Simulation summary

Crystal  Case  Functional  Remark  Result
gaseous ZrHCl  name: chlorohydridozirconium  G0W0@ωB97X-D3(BJ)//ωB97X-D3(BJ)  not checked against measurements  binding energy of occupied level 7 (counted from the highest, with levels of like energy grouped) 36.6 eV; binding energy of occupied level 8 (counted from the highest, with levels of like energy grouped) 37.8 eV
Ga_Si near the Si3N4/Al0.25Ga0.75N polar-face interfaces  1.9 Å into the amorphous Si3N4 from interface 1, the metal face, (0001), of Al0.25Ga0.75N against Si3N4, at a site bonded to 4 N  TASK  one site in one model; includes a wider rearrangement of the stack; involves a charge at which the stack's own anions bond to each other; the defect moves or rebonds away from this site; the same calculation in HSE06 missed its lab check  effective correlation energy U (charge 0) -0.45 eV